First-principles data

DFT (r2SCAN) predicts that trigonal ZrLa2N3 [P-3m1] has a ΔHf of -1.64 eV per atom.
TM predicts that rhombohedral ScAlO3 (scandium aluminate) [R-3] has a ΔHf of -3.33 eV per atom.
r2SCAN+D3(BJ) gives monoclinic ordered GaSe0.25S0.75 [Cm] a ΔHf of -0.79 eV per atom.
rVV10 predicts that rhombohedral TiTeHBr [R3m] has a ΔHf of -0.81 eV per atom.